r2SCAN predicts that interstitial oxygen near the interface between amorphous Al2O3 and the underlying amorphous InGa3Zn2O8 (1.2 Å into the amorphous Al2O3 from interface 2, bonded to 1 Ga + 1 O + 1 Zn at charge +2, bonded to 2 Al + 1 Zn at charge -2) (remark: one site in one model; shallow levels aren't counted; includes a wider rearrangement of the stack) has a stable defect charge at EF − EV = 0, with EV that of a-InGa3Zn2O8 of 0.00 e and an equilibrium charge state at EF = EC in a-InGa3Zn2O8 of -2 e.